Simulation summary

Crystal & Case & Functional & Remark & Result \\
\hline
P21/c HfO2 with 18.8% of the cations replaced by Tb, charge-balanced by O vacancies at 4.69% site concentration & zero external stress, random alloy modelled by one Hf26Tb6O61 SQS & LDA & - & direction-averaged clamped-strain static permittivity 16.9; smallest principal static relative permittivity, strain-clamped 15.0; middle eigenvalue of the static dielectric tensor at fixed strain 17.4; greatest principal value of the static relative permittivity tensor at zero strain change 18.3 \\
t-phase HfO2 (P42/nmc) anion-doped with S on 1.56% of the anion sublattice & Hf32O63S supercell, cell shape and volume relaxed to zero stress & r²SCAN & the same calculation in r2SCAN+rVV10 missed its lab check; the tetragonal cell is distorted, and is tetragonal only on average; the cell is held, and may deform if free; functionals disagree widely & direction-averaged clamped-strain static permittivity 34.5; smallest principal static relative permittivity, strain-clamped 14.8; middle eigenvalue of the static dielectric tensor at fixed strain 22.4; greatest principal value of the static relative permittivity tensor at zero strain change 66.3 \\
B1 MgO in which 2 Mg atoms are replaced by Sc and 2 O atoms by N, in 16 formula units & lowest arrangement found, stress-free, space group Fmmm, pseudocubic axes a ≤ b ≤ c, single domain at 0 K and fixed strain & r²SCAN+rVV10 with PBEsol's Born charges and ε∞ & this method missed its lab check; r2SCAN+rVV10 misses the rise in permittivity seen in real (Be,Mg)O films & isotropic average of the static dielectric tensor 12.0; static εr (E ∥ a) 11.4; static dielectric constant along b 12.3; c-axis static dielectric constant 12.3 \\
polar Pca2₁ ZrO2 with cation-site Y and anion-site H fractions of 3.12% and 1.56% respectively & zero external stress, random alloy modelled by one Zr31YO63H SQS & r²SCAN & - & direction-averaged clamped-strain static permittivity 25.7; εaa(0) at fixed strain, a being the long axis 21.6; clamped static relative permittivity along b 27.5; static k value along the polar c axis at fixed strain 27.9 \\
rutile TiO2/ZrO2 (101) superlattice & period of 2 + 2 cation planes, zero-stress cell, P21/c symmetry, axes of the ideal rutile cell, single domain, constant strain, T = 0 K & PBEsol & the same calculation in r2SCAN+rVV10 missed its lab check; undoped rutile TiO2 comes out much too soft & isotropic average of the static dielectric tensor 70.5; out-of-plane εs 65.8; static εr (E ∥ a) 48.6; static dielectric constant along b 95.9; c-axis static dielectric constant 67.0 \\
La/F co-substituted tetragonal HfO2 of space group P42/nmc, with La on 12.5% of cation sites and F on 6.25% of anion sites & zero external stress, random alloy modelled by one Hf28La4O60F4 SQS & r²SCAN+rVV10 & this method missed its lab check; the tetragonal cell is distorted, and is tetragonal only on average & direction-averaged clamped-strain static permittivity 27.0; smallest principal static relative permittivity, strain-clamped 24.7; middle eigenvalue of the static dielectric tensor at fixed strain 26.7; greatest principal value of the static relative permittivity tensor at zero strain change 29.5 \\
monoclinic HfO2 (P21/c) alloyed with Ga and V at 9.38% and 9.38% of the metal sites, respectively & zero external stress, random alloy modelled by one Hf26Ga3V3O64 SQS & PBEsol & - & direction-averaged clamped-strain static permittivity 21.7; smallest principal static relative permittivity, strain-clamped 16.8; middle eigenvalue of the static dielectric tensor at fixed strain 23.0; greatest principal value of the static relative permittivity tensor at zero strain change 25.4 \\
monoclinic (P21/c) HfO2 with Sr on 6.25% of the cation sites and Ta on 12.5% of the cation sites & stress-free, one quasi-random Hf26Ta4Sr2O64 cell & r²SCAN+rVV10 & - & direction-averaged clamped-strain static permittivity 18.7; smallest principal static relative permittivity, strain-clamped 15.0; middle eigenvalue of the static dielectric tensor at fixed strain 19.9; greatest principal value of the static relative permittivity tensor at zero strain change 21.2 \\